Computed values

gaseous Hf(NiPr2)(OMe)3⁺, doublet, cation of: (diisopropylamido)trimethoxohafnium | ωB97X-D3(BJ) | Hirshfeld charge q(Hf) 0.87 e | Hirshfeld charge on the diisopropylamido ligand 0.53 e | partial charge on each coordinated methoxy group in the Hirshfeld scheme -0.13 e | net Hirshfeld spin population at the Hf site 0.02 | NiPr2 ligand Hirshfeld spin population 0.96 | spin population per OMe ligand (Hirshfeld) 0